Calculated properties

Compound; Space group; System; Method; Result
In8Mg; I4/mmm; -; r²SCAN; "lattice constant a 9.550 Å; lattice constant c 5.035 Å; density 6.820 g/cm³; mean distance to the nearest neighbour 3.168 Å; shortest distance between two atoms 3.157 Å"
2Ha-TaSe2; -; Ca atom occupying a Ta lattice site (Ca_Ta), 1 in 8; r2SCAN+D3(BJ); "lattice constant a 3.513 Å; lattice constant c 12.91 Å; mean distance from the doped site to its 6 nearest neighbours 2.764 Å; change in volume per atom 3.444 %"